First-principles data

1. h-boron nitride, Be–B complex (BeB–BN), at the measured lattice, charge 0, spin 1/2, about Cs symmetry, nucleus: N with 3 B at 1.44 to 1.45 Å, 3.33 Å from the atom with the most spin, mean of 2 alike: r2SCAN on HSE06 geometries ¹⁴N nuclear quadrupole coupling constant -0.03 MHz, Voronoi atomic spin population ρ 0.016 electrons
2. vacancy-compensated Ca-doped Pca2₁ ZrO2, Ca on 6.25% of cation sites and vacancies on 3.12% of O sites, (001) epitaxial film, +2% biaxial strain, alloy modeled by one Zr30Ca2O62 SQS: r²SCAN (remark: not checked against measurements; the polar phase is strongly distorted) a lattice parameter 5.344 angstrom, b-axis lattice constant 5.203 angstrom, c 5.089 angstrom
3. intermediate in the aqueous oxidation of the Ge-Si bond of Ge(SiH3)(OH)F-SiH3 (a cluster model of SiGe) by peracetic acid, 3 further explicit waters, etchant at 1 mol/L, multistep oxidation; at this point: with the bond whole: ωB97M-V/SMD//B3LYP-D4 Ge-Si WBO (bond to leaving group) 0.45, IAO-derived charge of the germanium center 0.64 e, IAO partial charge of the leaving silicon atom 0.80 e
4. gaseous BClI, name: chloroiodoboron: binary-encounter-Bethe (BEB) theory on G0W0 levels//ωB97X-D3(BJ) (remark: not checked against measurements) total electron-impact ionization cross section at 70 eV 10.6 Å², total electron-impact ionization cross section at 100 eV 9.83 Å², total electron-impact ionization cross section at 200 eV 7.28 Å², total electron-impact ionization cross section at 500 eV 4.05 Å², total electron-impact ionization cross section at 1000 eV 2.40 Å²
5. reaction Ni(tmeda)Cl2* → Ni(CH3N(CH2)CH2CH2N(CH3)CH3)Cl2* + H* on Al/Ni-terminated NiAl(110) precovered with 3.0 CH3CH(CH2)CH3 per nm², 1.64 nm² cell, tmeda: tetramethylethylenediamine: optB88-vdW//rev-vdW-DF2 (remark: the same calculation in rev-vdW-DF2 missed its lab check on clean surfaces' barriers; the barrier may be far too high, as the path may not begin at the reactant's lowest pose; the barrier may be too low, as DFT didn't follow the whole path) energy barrier for the surface reaction from the adsorbed initial state 1.96 eV, apparent activation energy relative to the gas-phase reactant 0.36 eV, ΔΔE_TS (covered − clean, each vs. gas phase) 0.69 eV
6. In-Ga-Zn oxide (amorphous, 1:1:4 metal atomic ratio), O atom (bonded to 1 In, 1 Ga and 2 Zn; 3.69 Å from the defect) at an O vacancy holding two H (charge 0; as two H on metals; the missing O was bonded to 2 In and 2 Zn; nearest metals In at 2.0 Å, Zn at 2.1 Å, Zn at 2.2 Å, In at 2.9 Å and Ga at 3.1 Å): r²SCAN (remark: such values missed their lab check; a learned potential made the glass) NQCC C_Q for ¹⁷O 3.03 MHz, asymmetry ηQ of the quadrupole coupling tensor 0.65
7. surface-fluorinated monoclinic HfO2(001) bearing 7.6 bridging fluorine atoms per square nanometer, surface F atom (bonded to 2 Hf, and to Hf of the adsorbate; level with the adsorbate-free surface's top heavy atom) beside intact adsorbed HfCp(NMe2)3, areal coverage of 0.95 per square nanometer: r2SCAN ΔSCF on r2SCAN+rVV10 geometries (remark: its lab check passed, but had no case like this; one of several forms of this termination; the surface is metastable, as it has a lower form) F 1s BE (vs. E_vac of the adsorbate-free surface, one-point calibration to experiment) 691.40 eV
8. amorphous indium-gallium oxide (1:5 In:Ga), O atom (bonded to 1 In and 2 Ga; 2.84 Å from the defect) at interstitial H (charge -1; as H on metal; nearest metals Ga at 1.5 Å, Ga at 2.6 Å, Ga at 2.7 Å, In at 2.8 Å and Ga at 3.1 Å): r²SCAN (remark: such values missed their lab check; a learned potential made the glass; usually not the lowest form at this charge; includes a lasting rearrangement of the glass) NQCC C_Q for ¹⁷O -5.47 MHz, asymmetry ηQ of the quadrupole coupling tensor 0.71
9. w-ZnO with 12.5% Ga and 6.25% compensating vacancies on the cation sublattice, 0 GPa, Zn39Ga6O48 quasirandom supercell, single configuration, one polar domain: HSE06 (remark: the same calculation in r2SCAN+rVV10 missed its lab check) piezoelectric charge coefficient (d33) 10.8 pm/V, piezoelectric charge coefficient (d31) -4.6 pm/V, piezoelectric charge coefficient (d15) -9.2 pm/V, film piezoelectric modulus d33,f under substrate clamping, along c 6.42 pm/V
10. hexagonal molybdenum phosphide (P-6m2), Ga substituting for Mo (GaMo): RPBE on r2SCAN geometries (remark: not checked against measurements) dissolution energy of Ga with elemental bulk Ga and Mo as reference states 3.38 eV
11. alpha-Al2O3 (R-3c), Be on Al's site, charge 0, spin 1/2, about C1 symmetry, nucleus: O with 3 Al at 1.79 to 1.86 Å, 2.7 Å from the atom with the most spin: PBEsol on HSE06 geometries isotropic hyperfine interaction with the oxygen-17 nucleus -1.34 MHz, ¹⁷O dipolar hyperfine coupling T (A∥ = a_iso + 2T) -5.97 MHz, ¹⁷O quadrupole coupling constant 3.37 MHz, Voronoi atomic spin population ρ 0.038 electrons
12. aluminum nitride, vacancy–B complex (VN–BAl), charge +2, Cs symmetry, atom: the defect's B, with 3 N as neighbours: r²SCAN maximum eigenvalue of the atom's 3×3 on-site Hessian block (all other atoms frozen) 27.0 eV/Å², intermediate principal value of the onsite force-constant tensor Φii (all other atoms clamped) 26.5 eV/Å², self-force constant along the softest principal axis with the rest of the lattice frozen 17.6 eV/Å²
13. Te-site-doped ZnTe (F-43m) with 5.6×10²⁰ I atoms per cm³ (3.12% of that sublattice), periodic dopant array, charge state q = 0, cell fixed to the undoped r2SCAN+rVV10 lattice, no SOC: TASK on r2SCAN geometries (remark: not checked against measurements) conduction valley offset ΔEL from the band edge (undoped host) 0.259 eV, conduction valley shift (EL − Ec)_doped − (EL − Ec)_undoped 0.018 eV
14. bare Pd(111), surface Pd atom (bonded to 9 Pd, and to O of the adsorbate; level with the adsorbate-free surface's top heavy atom; one of 3 alike) beside reacted H2O2 (split into 2 × OH (on Pd)), coverage 0.95 per nm²: r2SCAN on r2SCAN+rVV10 geometries (remark: other products may be lower) ground-state q_Bader(Pd) 0.19 e, Q_Bader of Pd (final state, incl. core-hole charge) 0.31 e, initial-state ΔBE(Pd 3d5/2) range across like atoms (max − min) 0.23 eV
15. cubic boron arsenide, Ni substituting for B (NiB), q = +1, n_def = 1 × 10²⁰ cm⁻³, no scattering by free carriers: r2SCAN + T-matrix and Boltzmann transport (remark: this method missed its lab check on dopants that give free carriers; rough, as its electronic state depends on the k-points) decrease in the lattice contribution to the thermal conductivity at room temperature 94 %, thermal resistivity increment ΔW (300 K) 11 m K/kW
16. amorphous CaMgSi2O6, reaction Si-O + HF → Si-F + H-O of one molecule with one Si-O bond, at one 1.67 Å bond picked as typical, with the attacked Si bonded to 4 O, and the leaving O to 2 Si and 1 Ca at angles of 88° and 111° to the bond, at the transition state: r2SCAN+rVV10 (remark: a learned potential made the glass; other bonds change too) distance between the attacked Si and the leaving O 1.88 angstrom, distance from the molecule-derived F to the attacked Si site 2.05 angstrom, F(molecule)–H(transferred) distance 1.66 angstrom, distance between the leaving O and the transferred H 0.99 angstrom